First-principles data

According to r2SCAN meta-GGA, ScMnSi (P-62m, #189) has a volume of 16.5 Å³ per atom.
According to r²SCAN+rVV10, the (310) face of Hf3Ge (P42/n, #86) has a work function of 3.65 eV.
According to optB86b-vdW, PdSeO4 (C2/c, #15) has a formation energy of -0.52 eV per atom.
At the r²SCAN+U level, Ni3(PO4)2 (Cmce) shows a formation energy of -1.97 eV per atom.